Computed values

compound, space group, case, theory, remark, result
Mg₃Nb₆O₁₁, "P-3m1, No. 164", "Mg vacancy, 1a site (0, 0, 0), most favorable growth conditions for the defect", r²SCAN with HSE06 band edges, further charges may be stable, ΔE_f(q = -2) with the Fermi energy at the VBM 2.64 eV
anti-bixbyite magnesium phosphide, -, "interstitial Li, optimal growth conditions for forming the defect", r²SCAN with HSE06 band edges, -, ΔE_f(q = +1) with the Fermi energy at the VBM -1.72 eV; ΔE_f(q = 0) with the Fermi energy at the VBM 0.48 eV
MgCdSe₂, "P-4m2, No. 115", "Li at the Mg position, optimal growth conditions for forming the defect", r²SCAN+rVV10 with HSE06 band edges, further charges may be stable, ΔE_f(q = +1) with the Fermi energy at the VBM 1.11 eV; ΔE_f(q = 0) with the Fermi energy at the VBM 1.00 eV; ΔE_f(q = -1) with the Fermi energy at the VBM 1.63 eV
CaY₂ZrO₆, "R3, No. 146", "Zr vacancy, optimal growth conditions for forming the defect", r²SCAN with HSE06 band edges, -, ΔE_f(q = +4) with the Fermi energy at the VBM 3.18 eV; ΔE_f(q = +3) with the Fermi energy at the VBM 3.58 eV; ΔE_f(q = +2) with the Fermi energy at the VBM 4.77 eV; ΔE_f(q = 0) with the Fermi energy at the VBM 7.31 eV; ΔE_f(q = -1) with the Fermi energy at the VBM 8.87 eV; ΔE_f(q = -2) with the Fermi energy at the VBM 10.68 eV
Cd₃ZnTe₄, "I-42m, No. 121", "Li at the Cd position, 2a site (0, 0, 0), most favorable growth conditions for the defect", r²SCAN+rVV10 with HSE06 band edges, -, ΔE_f(q = 0) with the Fermi energy at the VBM 0.88 eV; ΔE_f(q = -1) with the Fermi energy at the VBM 0.94 eV
scandium vanadate, "Cmcm, No. 63", "Co at the Sc position, optimal growth conditions for forming the defect", r²SCAN with HSE06 band edges, further charges may be stable, ΔE_f(q = +2) with the Fermi energy at the VBM -1.17 eV; ΔE_f(q = +1) with the Fermi energy at the VBM -0.61 eV; ΔE_f(q = 0) with the Fermi energy at the VBM 0.79 eV; ΔE_f(q = -1) with the Fermi energy at the VBM 3.14 eV
theta-alumina, -, "O vacancy, most favourable growth environment for this defect, position 4i, (x, y, z) = (0.16, 0, 0.61)", r²SCAN with HSE06 band edges, further charges may be stable, ΔE_f(q = +2) with the Fermi energy at the VBM -5.34 eV; ΔE_f(q = +1) with the Fermi energy at the VBM -1.80 eV; ΔE_f(q = 0) with the Fermi energy at the VBM 1.62 eV
TbHo₃S₆, "P2₁/m, No. 11", "Ho-on-Tb antisite, optimal growth conditions for forming the defect", r²SCAN with HSE06 band edges, -, ΔE_f(q = +2) with the Fermi energy at the VBM 0.26 eV; ΔE_f(q = 0) with the Fermi energy at the VBM 0.14 eV